Au₆Mn (P4/mmm) by r²SCAN → net moment 0.0 μB per atom
MnZr₄N₂ (Cmcm) by r²SCAN → net moment 0.0 μB per atom